Calculated properties

Formula  Case  Method  Remark  Result
amorphous SiO₂ surface with 4.1 OH groups per nm²  band of the Si-O stretch of OH bonded to Si (mixed with the motion of the slab's own bonds; the lower in wavenumber of 2 such; 2 modes per cell) at the reacting site after the step O-H* + O-HfCl3* → (O)2HfCl2* + HCl (earlier: HfCl4 binds at O-H and loses Cl as HCl), 1.5 nm² cell  GGA-PBEsol  one small patch, and a learned potential made the glass; the product may have lower forms  mean length of the stretching bonds 1.627 Å
otherwise H-saturated Si(110) surface  band of the Si-Cl stretch of Cl bonded to Si (one mode per cell) at the reacting site before the step SiH2Cl* → SiH* + HCl(g) (at two bonded surface atoms (Si-SiH2Cl and Si-H)), 1.3 nm² cell  r2SCAN+rVV10  -  mean length of the stretching bonds 2.067 Å; Cartesian force constant between the bond's two atoms (along the bond) 14.2 eV/Å²
β-Si₃N₄(0001) with 6.0 NH₂/nm² and 6.0 NH/nm²  band of the antisymmetric Mo-F stretch of F bonded to Mo (mixed with the torsion of NH2 bonded to Si; the lower in wavenumber of 2 such; one mode per cell) at the reacting site after the step N-MoF5* + NH3 → N-MoF4(NH2)* + HF (earlier: MoF6 binds at N-H and loses F as HF; one surface proton had also moved), 1.5 nm² cell  rev-vdW-DF2  the product may have lower forms  mean length of the stretching bonds 1.983 Å
hydroxylated α-Al₂O₃(0001) (15.3 bridging OH/nm²)  band of the antisymmetric C-H stretch of CH3 bonded to Si (4 modes per cell) at the reacting site after the step O-H* + SiMe2(NMe2)2 → O-SiMe2(NMe2)* + HNMe2, 1.4 nm² cell  GGA-PBEsol  the product may have lower forms  mean length of the stretching bonds 1.104 Å